| Crystal | Space group | Case | Method | Remark | Result |
|---|---|---|---|---|---|
| Fe2P2O7 | P21/c | (010) surface, 14.7 Å film | DFT-PBEsol | doubtful: the gap is so narrow that the bands may be crossed or inverted | calculated energy band gap 0.07 eV |
| AlCuPt2 | P4/mmm | - | DFT-r2SCAN | - | unit cell dimension a 3.969 Å; c-axis length 3.491 Å |
| cinnabar (HgS) | - | Ge_S defect, 1 in 12 | DFT (LDA) | - | substitution energy E_sub 1.65 eV |
| Rh5Ta4Mg(110) slab | P4/mmm | 8.2 Å film | DFT-PBEsol | - | work function 4.58 eV |
| Ga2PdRu | - | (110) surface slab, about 9 Å thick, with In for the outermost Ga | rev-vdW-DF2 | - | work function 4.56 eV |
| YTe2 | P4/nmm | neutral Te-on-Y antisite, 24-atom cell, Y-rich | r2SCAN+rVV10 | doubtful: the cell's symmetry or starting geometry may have kept it from a lower structure | E_f 7.44 eV |
| BaMgAu2Zn2 | P-3m1 | - | DFT-r2SCAN | - | volume per atom 22.5 Å^3/atom |
| Zn3Cd5S3Se5 | P3m1 | P_S defect (site 1 of 3), 1 in 9 | DFT-HSE06 | doubtful: it includes the strain energy of another functional's geometry | substitution energy E_sub 2.65 eV |
| Sn4RhLa2(110) slab | Amm2 | 6.5 Å film | HSE12s | - | density of states N(E) averaged over approximately E_F ± 0.2 eV 0.276 states/eV per atom |
| CuIr2Ta | P4/mmm | neutral Ta_Cu defect, 32-atom cell | DFT-r2SCAN | - | average nearest-neighbor outward relaxation at the defect site 0.044 Å; displacement d_max of the most displaced host atom 0.048 Å |
| PbMg2F6 | P-31m | - | SevenNet-0+D3(BJ) (machine-learned potential) | - | volume per atom 14.1 Å^3/atom |
| CdZn3Mn3Sc2 | Cm | - | DFT-HSE06 | doubtful: the cell isn't fully relaxed | formation energy 0.48 eV atom⁻¹ |
| Hf4Ti2Al3C3 | C2/c | N substituting for C (site 2 of 2), 1 in 6 | r2SCAN-L | doubtful: it includes the strain energy of another functional's geometry | substitution energy E_sub -1.76 eV |
| TiSi5C6 | R3 | neutral Vac_C defect (site 1 of 4), 48-atom cell, from the pure elements | DFT-HSE06 | - | E_f 2.71 eV |
| AlTlI4 | P2_1/c | Te_I defect (site 1 of 4), 1 in 16 | TASK | doubtful: the moment doesn't fit the electron count, so bands are partly filled on this k-mesh | largest local magnetic moment (spin contribution) 0.463 μB |
| W2NbTa | Pmmm | neutral Vac_Nb defect, 32-atom cell | DFT-PBEsol | - | density of states N(E) averaged over approximately E_F ± 0.4 eV 0.717 states/eV per atom |